Simulation summary

Q: What does BLYP give for TiMnIrSn (space group F-43m)?
A: The bulk modulus is 176 GPa.

Q: What does PET-MAD-S 1.6 (machine-learned potential) give for BiNbO4 (space group Cmcm)?
A: The bulk modulus is 56 GPa.

Q: What does DFT-PBEsol give for MgZn5Se2Te4 (space group P3m1) (on the lattice of MgCd5Se2Te4)?
A: The bulk modulus is 21 GPa.

Task: estimate the EAM (force field) result for Ti3TaCo4Al4 (space group Pmm2) (remark: doubtful: it relaxed to a cell whose proportions differ from the given one's by over 8%).
Answer: bulk modulus 136 GPa

Q: What does PET-OMAD-S (machine-learned potential) give for Ti2Ir (space group I4/mcm)?
A: The bulk modulus is 142 GPa.

Q: What does WC give for TaRuGe (space group P-6m2)?
A: The bulk modulus is 236 GPa.

Q: What does MACE-MPA-0 (machine-learned potential) give for Ti2VW3 (space group P4/mmm)?
A: The bulk modulus is 180 GPa.

Task: estimate the DFT-PBEsol result for LuNiZn4 (space group F-43m).
Answer: bulk modulus 108 GPa